DFT results

With PBE0-D3(BJ), we obtain for gaseous SiH(NMe2)3 a total dipole moment of 0.65 D, a HOMO eigenvalue of -5.84 eV, a calculated HOMO–LUMO gap of 5.58 eV, a zero point energy of 676.4 kJ/mol, a standard molar entropy at 298 K of 493 J/(mol K) and a harmonic IR peak position of the most intense band of 2979 cm^-1.